First-principles data

[rev-vdW-DF2] low-cristobalite SiO2(101) (single-silanol coverage: 4.9 nm⁻²), band of the bend of CH bonded to two C and Hf (mixed with the C-C stretch of CH bonded to two C and Hf; the 2nd highest in wavenumber of 7 such; 2 modes per cell) at the reacting site after the step O-H* + Hf(MeCp)2Me(OMe) → O-Hf(MeCp)Me(OMe)* + MeCpH, cell covering 1.6 square nanometres (remark: not checked against measurements; the product may have lower forms): IR band intensity per simulation cell (electric field along the surface normal) = 0.2 km/mol